Simulation summary

- adsorbed Pt atom (Pt_ad) on free-standing monolayer 1T-ZrSe2: rev-vdW-DF2 (remark: not checked against measurements) binding energy of the free neutral atom to the sheet (positive if bound) 5.02 eV
- F_ads on the S surface of free-standing monolayer 2H-WSSe (Janus): r2SCAN+rVV10 (remark: not checked against measurements) binding energy of the free neutral atom to the sheet (positive if bound) 1.38 eV
- in-layer Al interstitial defect in free-standing ML 2H-MoSe2: rev-vdW-DF2 (remark: the same atoms are lower as another defect; not checked against measurements) binding energy of the free neutral atom to the sheet (positive if bound) -0.43 eV
- Si adsorbed on a freestanding phosphorene monolayer: HSE06 (remark: not checked against measurements) binding energy of the free neutral atom to the sheet (positive if bound) 2.73 eV